Simulation summary

Ag11Sb (C2/m) by r²SCAN -> density ρ 10.02 g/cc, signed distance to the hull of all other phases (positive above) 26 meV/atom, cohesion energy 2.82 eV per atom, density of states at the Fermi energy 0.25 per eV per atom
Bi2Al4O9 (Pbam) by HSE06 with spin-orbit coupling where it matters, over all directions -> conduction-band effective mass 0.66 m0
Ni5SbTe2 (I4/mmm) by r2SCAN+rVV10 -> formation enthalpy -0.18 eV per atom
Sc2MgO4 (Cmcm) by r²SCAN -> density ρ 3.89 g/cc, signed distance to the hull of all other phases (positive above) 135 meV/atom, cohesion energy 6.48 eV per atom
InCo2Ho (Pmma) by r²SCAN -> volume per atom 17.8 A^3/atom
Pd4Si (Cmmm) by r²SCAN -> bulk elastic modulus 175 GPa; vs experimental value: Pd4Si (amorphous): bulk modulus = 182 GPa (298 K, metallic glass, derived from measured elastic constants)
Ta7Hf9N24 (P-1) by r²SCAN -> theoretical band-gap energy 0.00 eV
(111)-oriented GaFeSr3O6 surface (Cmcm) by r2SCAN+U -> γ_surf 0.92 J m-2
Bi4Sr9O3 (I4mm) by r²SCAN -> ε_elec from r2SCAN 7.75
Al2GdLaO6 (R32) by r²SCAN -> density ρ 6.97 g/cc, signed distance to the hull of all other phases (positive above) 17 meV/atom, cohesion energy 6.80 eV per atom
TlSe-type InGaSe2 (I4/mcm) by r2SCAN+rVV10 -> formation enthalpy -0.58 eV per atom
(101)-oriented PbSbTeSeI surface (Pnma) by r2SCAN+rVV10 -> γ_surf 0.21 J m-2
L21 SnTiPd2 by r²SCAN -> formation enthalpy -0.61 eV per atom
GaCuHf (F-43m) by r²SCAN -> formation enthalpy -0.37 eV per atom
MgGeTa2Mo2O12 (Cmmm) by r2SCAN+rVV10 -> volume per atom 10.9 A^3/atom
TiC2O6 (P-3) by r²SCAN -> formation enthalpy -1.97 eV per atom